Simulation summary

GaInTeS5 [P1] by DFT (PBEsol) (remark: doubtful: it relaxed to a cell whose proportions differ from the given one's by over 8%) → enthalpy of formation -0.3 eV per atom
Ru4NbTa3 [P4/mmm] by MACE-MPA-0 (machine-learned potential) → enthalpy of formation -0.3 eV per atom
MgCa5 [P-6m2] by DFT (r2SCAN) → enthalpy of formation 0.0 eV per atom
Ba5S4Te [I4/m] by PET-OMAD-S (machine-learned potential) → enthalpy of formation -2.0 eV per atom
H4Hg2N2BrCl [Pmm2] by r2SCAN+D3(BJ) → enthalpy of formation -0.4 eV per atom
CaY2Au2CuIn3 [Amm2] by r2SCAN+SOC (remark: doubtful: it includes the strain energy of another functional's geometry) → enthalpy of formation -0.8 eV per atom
La4PtPd3 [Pmm2] by PET-OMat-S (machine-learned potential) → enthalpy of formation -0.9 eV per atom
Sn4In3TlTi4 [Cm] by DFT (PBEsol) → enthalpy of formation -0.2 eV per atom
Sn3Ba2O8 [C2/m] by LAK → enthalpy of formation -2.4 eV per atom
BSi2P [I-42d] by DFT (r2SCAN) → enthalpy of formation -0.2 eV per atom
Ga3Al3Mn2 [C222] by DFT (PBEsol) → enthalpy of formation -0.1 eV per atom
V4Cr [R-3m] by hybrid DFT (HSE06) (remark: doubtful: it includes the strain energy of another functional's geometry) → enthalpy of formation 0.2 eV per atom
TiZr3Se8 [P-3m1] by DFT (LDA) (remark: doubtful: it includes the strain energy of another functional's geometry) → enthalpy of formation -1.3 eV per atom
InAu2Pd [I-4m2] by DFT (PBEsol) → enthalpy of formation -0.3 eV per atom
PbTe3 [P4/nmm] by r2SCAN+rVV10 (remark: doubtful: it includes the strain energy of another functional's geometry) → enthalpy of formation -0.2 eV per atom
AlNiIrZr [F-43m] by DFT (PBEsol) → enthalpy of formation -0.8 eV per atom
Ga2Cu2ScCa [P-3m1] by r2SCAN+D3(BJ)-ATM → enthalpy of formation -0.5 eV per atom
trinickel boride (Ni3B) [I-42m] by DFT (r2SCAN) → enthalpy of formation -0.2 eV per atom [lab value: Ni3B (orthorhombic, Pnma): formation enthalpy -88.9 kJ/mol (298 K)]
Ni2CuTeS5 [Cm] by MACE-MPA-0 (machine-learned potential) (remark: doubtful: it includes the strain energy of another functional's geometry) → enthalpy of formation -0.1 eV per atom
NiCoFe10Mn2 [Amm2] by DFT (PBEsol) (remark: doubtful) → enthalpy of formation 0.0 eV per atom
MoY6O12 [R-3] by DFT (PBEsol) → enthalpy of formation -3.4 eV per atom
GaIn3S6 [P1] by DFT (r2SCAN) → enthalpy of formation -0.7 eV per atom
Pb5GeSe6 [P-62m] by PET-OMat-S (machine-learned potential) → enthalpy of formation -0.4 eV per atom
Ga3AlCa4As4O4 [Cm] by hybrid DFT (HSE06) → enthalpy of formation -1.8 eV per atom
PtCoFe2 [I-4m2] by hybrid DFT (HSE06) (remark: doubtful: it includes the strain energy of another functional's geometry) → enthalpy of formation -0.2 eV per atom
NbCa2N3 [C2/c] by DFT (LDA) → enthalpy of formation -1.8 eV per atom
NiMnFeCa4C5 [Cm] by DFT (PBEsol) → enthalpy of formation -0.1 eV per atom
Au2Cs3Br [P4/mmm] by hybrid DFT (HSE06) → enthalpy of formation -0.8 eV per atom
Cr2Ti2CN3 [R-3m] by hybrid DFT (HSE06) (remark: doubtful: it includes the strain energy of another functional's geometry) → enthalpy of formation -0.9 eV per atom
Cu3Ti2Ta2 [P3m1] by DFT (r2SCAN) → enthalpy of formation 0.0 eV per atom
Ag3Pt2 [R-3m] by DFT (r2SCAN) → enthalpy of formation -0.1 eV per atom
Al4PbBaS8 [P422] by mBEEF (remark: doubtful: it includes the strain energy of another functional's geometry) → enthalpy of formation -1.4 eV per atom